First-principles data

When a missing Ti atom (V_Ti) in anatase TiO2 (charge -3, spin 1/2, about C2v symmetry, nucleus: Ti with 6 O at 1.80 to 2.16 Å, 1.98 Å from the atom with the most spin, mean of 2 alike) is calculated with HSE (remark: this charge is never the stable one), the smallest-magnitude principal value of the ⁴⁷Ti hyperfine tensor is 4.19 MHz, the ⁴⁷Ti hyperfine matrix eigenvalue with the second-largest absolute value is 4.57 MHz, the ⁴⁷Ti principal hyperfine coupling constant (largest in magnitude) is 4.80 MHz and the core spin-polarisation contribution to the ⁴⁷Ti Fermi contact term is -1.47 MHz.